DFT results

CsH (P63/mmc, #194) | HSE | calculated bandgap energy: 3.09 eV [experimental value: CsH (Fm-3m): band gap = 4.4 eV (at zero pressure)]
BaMgBiH (P3m1) | SCAN | calculated bandgap energy: 1.61 eV
Mn2Zr2CGe2 (I4/mmm), (100) surface, 5.7 Å film | HSE03 | calculated bandgap energy: 0.00 eV
Ag2Zn3Ga2 (C2/m, #12), (001) face, 6.5 Å thick layer | GGA-PBEsol | calculated bandgap energy: 0.00 eV